{"compound": "unmodified AlN (10-10) surface", "system": "ordered monolayer of the thiol C10H5F17S (R-SH → RS* + H*, R = 1H,1H,2H,2H-perfluorodecyl, H* on a surface anion), 3.24 molecules per nm², 1 per cell", "method": "rev-vdW-DF2", "remark": "this kind of calculation missed its lab check; such changes were mostly too negative", "change in work function on coating (the step in the vacuum level, with no band bending) [eV]": 0.64}
{"compound": "unmodified NiAl (110) surface", "system": "ordered monolayer of the phosphonic acid C18H39O3P (R-PO(OH)2 → RPO3* + H2, R = octadecyl), 4.33 molecules per nm², 1 per cell", "method": "rev-vdW-DF2", "remark": "this kind of calculation missed its lab check; such changes were mostly too negative", "change in work function on coating [eV]": -2.02}
{"compound": "anatase-type TiO2 with a clean exposed (101) plane", "system": "ordered monolayer of C6H6O (R-OH → RO* + H*, R = phenyl, H* on a surface anion), 5.17 molecules per nm², 2 per cell", "method": "optB88-vdW on rev-vdW-DF2 geometries", "remark": "this kind of calculation missed its lab check; such changes were mostly too negative", "change in work function on coating (the step in the vacuum level, with no band bending) [eV]": -1.68}
{"compound": "bare tetragonal SrTiO3(001), SrO-ended", "system": "ordered monolayer of the thiol C12H26S (R-SH → RS* + H*, R = dodecyl, H* on a surface anion), 4.95 molecules per nm², 3 per cell", "method": "r2SCAN+rVV10 on rev-vdW-DF2 geometries", "remark": "this kind of calculation missed its lab check; such changes were mostly too negative; protons moved, so the layer isn't quite the equation's product", "change in work function on coating (the step in the vacuum level, with no band bending) [eV]": 2.07}
{"compound": "Si(111):H (1 H per topmost Si)", "system": "ordered monolayer of the alkene C13H24 (Si-H* + R-CH=CH2 → Si-CH2CH2R*, R = undec-10-enyl), 3.91 molecules per nm², 2 per cell", "method": "r2SCAN+rVV10 on rev-vdW-DF2 geometries", "remark": "this kind of calculation missed its lab check; such changes were mostly too negative", "change in work function on coating (the step in the vacuum level, with no band bending) [eV]": -0.48}
{"compound": "unmodified cobalt (0001)", "system": "ordered monolayer of the phosphonic acid C7H9O3P (R-PO(OH)2 → RPO3H* + ½ H2, R = benzyl), 4.76 molecules per nm², 2 per cell", "method": "r2SCAN+rVV10 on rev-vdW-DF2 geometries", "remark": "this kind of calculation missed its lab check; such changes were mostly too negative", "change in work function on coating [eV]": -1.55}
{"compound": "unmodified aluminum (111)", "system": "ordered monolayer of the alkyne C6H10 (R-C≡CH → RCC* + ½ H2, R = butyl), 4.84 molecules per nm², 1 per cell", "method": "BEEF-vdW on rev-vdW-DF2 geometries", "remark": "this kind of calculation missed its lab check; such changes were mostly too negative; a thicker slab binds a little more weakly", "change in work function on coating [eV]": -1.33}
{"compound": "clean (001) surface of monoclinic ZrO2", "system": "ordered monolayer of the sulfonic acid C4H10O3S (R-SO3H → RSO3* + H*, R = butyl, H* on a surface anion), 2.48 molecules per nm², 2 per cell", "method": "rev-vdW-DF2", "remark": "this kind of calculation missed its lab check; such changes were mostly too negative; the surface may rebuild to a lower form; includes a rearrangement of the surface", "change in work function on coating (the step in the vacuum level, with no band bending) [eV]": -1.01}